Simulation summary

crystal & case & method & remark & net spin moment of the cell at charge 0 [Bohr magnetons] & nearest-neighbour distance of the H atom (H–Ga), q = 0 [Å] & Q(H) from IAO analysis, charge state 0 [e] & peak single-atom spin from Hirshfeld population analysis, on As, in the 0 charge state [Bohr magnetons] \\
\hline
interstitial hydrogen near the interface of a HfO$_{2}$ layer on Ga-terminated GaAs(001) & 2.5 Å into the GaAs from interface 2, the lower cation-terminated (001) face of GaAs against HfO2, bonded to 1 As at charge +1, bonded to 1 Ga at charge -1 & HSE06 & one site in one model & 1 & 1.665 & -0.09 & 0.43 \\